First-principles data

RuH(PF$_2$)$_2$(PF$_3$)* → Ru(PF$_2$)$_2$(PF$_3$)* + H* on Ru(0001)
functional: rev-vdW-DF2
remark: this method missed its lab check
activation barrier from the adsorbed reactant: 0.19 eV

SiO_ads → O_ads + Si_ads on the (321) surface of molybdenum
functional: RPBE//rev-vdW-DF2
remark: the barrier may be too low, as DFT didn't follow the whole path
activation barrier from the adsorbed reactant: 0.40 eV
energy of the transition state relative to the gas-phase reactant: -3.48 eV